Simulation summary

r2SCAN meta-GGA gives monoclinic AsCsO4Sr (#11) a net magnetic moment μ of 0.00 μB/atom. r2SCAN meta-GGA gives trigonal FO2Ta (#152) a net magnetic moment μ of 0.00 μB/atom. r2SCAN+rVV10 gives Tl2BiClF4 (P4/mmm) a net magnetic moment μ of 0.00 μB/atom. r2SCAN meta-GGA gives rhombohedral HLi2Pd (#166) a net magnetic moment μ of 0.00 μB/atom. r2SCAN+rVV10 predicts that Y3CI4 (P21/m) has a net magnetic moment μ of 0.00 μB/atom. r2SCAN meta-GGA predicts that hexagonal BBeLi3Pt3 (#174) has a net magnetic moment μ of 0.00 μB/atom. optB86b-vdW gives orthorhombic BrITe (#62) a net magnetic moment μ of 0.00 μB/atom. r2SCAN meta-GGA predicts that trigonal F2O6V2Zr (#164) has a net magnetic moment μ of 0.00 μB/atom.